Calculated properties

With r2SCAN+rVV10, we obtain for NaInPo₂ (space group I4̄2d) a ρ of 5.77 g/cc and a cohesive energy per atom of 2.67 eV atom⁻¹.
Experiment gives CaCd2P2 (P-3m1) a density of 4.87 g/cm³ (CaAl2Si2 type, X-ray density, X-ray diffraction). Calculations on CaCd2P2 (space group P-3m1) with DFT (PBEsol) yield a ρ of 5.02 g/cc.
In the lab, Li4SiS4 (orthorhombic, Pnma) shows a density of 1.864 g/cm³ (calculated from X-ray cell). Calculations on lithium orthothiosilicate (Li₄SiS₄) (space group P4₂/nmc) with r2SCAN meta-GGA yield a ρ of 1.76 g/cc, a ΔE vs. competing phases of -36 meV/atom and a cohesive energy per atom of 3.88 eV atom⁻¹.
Calculations on YUS₂ (space group R3̄m) with r2SCAN meta-GGA yield a ρ of 7.54 g/cc, a ΔE vs. competing phases of 3 meV/atom, a cohesive energy per atom of 5.88 eV atom⁻¹ and a density of states at the Fermi level of 0.61 per eV per atom.
Calculations on LaAu₂Cd (space group Fm3̄m) with r2SCAN meta-GGA yield a ρ of 11.56 g/cc, a cohesive energy per atom of 3.66 eV atom⁻¹ and a density of states at the Fermi level of 0.80 per eV per atom.
Calculations on Cs2NiO3 (space group Cmcm) with r2SCAN+rVV10 yield a ρ of 4.79 g/cc, a ΔE vs. competing phases of 46 meV/atom and a cohesive energy per atom of 3.77 eV atom⁻¹.
With r2SCAN meta-GGA, we obtain for CsFeZrTe3 (space group Cmcm) a ρ of 5.55 g/cc, a cohesive energy per atom of 3.86 eV atom⁻¹ and a density of states at the Fermi level of 0.384 per eV per atom.
With r2SCAN+U, we obtain for BaFeSi₂O₆ (space group C2/c) a ρ of 4.58 g/cc.